DFT results

Task: estimate the PBE result for VO₂ (Pmc2₁, No. 26) (ε_biax = +3% in the (001) plane) (remark: not the ground state).
Answer: density of states N(E) averaged over approximately EF ± 0.4 eV 0.610 states/eV per atom, maximum site-projected spin moment 0.698 μ_B, E_strain 17.94 meV/atom and mean in-plane stress σ∥ (positive = tensile) 9.124 GPa

Task: estimate the rev-vdW-DF2 result for CdSn2Se2Te (C2) (C2 order with 50% unlike pairs).
Answer: density of states N(E) averaged over approximately EF ± 0.4 eV 0.128 states/eV per atom, highest Γ-point phonon frequency of the simulation cell 134.5 cm⁻¹ and energy per atom referenced to the Imm2 atomic arrangement -1.250 meV/atom

Q: What does r2SCAN give for FeZn13 (C2/m) (+1.5% biaxial strain in the (001) plane, other dimensions held)?
A: The density of states N(E) averaged over approximately EF ± 0.4 eV is 0.290 states/eV per atom.

Task: estimate the PW91 result for HfPt₆Si₆ (P6/mmm, No. 191) (remark: doubtful).
Answer: density of states N(E) averaged over approximately EF ± 0.4 eV 0.462 states/eV per atom

Task: estimate the TPSS result for ZrRu₆Si₆ (P6/mmm, No. 191) (lattice fixed to that of ZrCo₆Si₆).
Answer: density of states N(E) averaged over approximately EF ± 0.4 eV 0.711 states/eV per atom

Task: estimate the PBE+D3 result for SbSn₂ (P2, No. 3) (remark: doubtful).
Answer: density of states N(E) averaged over approximately EF ± 0.4 eV 0.523 states/eV per atom

Task: estimate the r2SCAN result for Co3Ni2Si10 (C2/m).
Answer: density of states N(E) averaged over approximately EF ± 0.4 eV 0.206 states/eV per atom

Task: estimate the PBEsol result for Nb₃Te₄ (P6₃/m, No. 176) (ε_biax = +1.5% in the (0001) plane).
Answer: density of states N(E) averaged over approximately EF ± 0.4 eV 0.432 states/eV per atom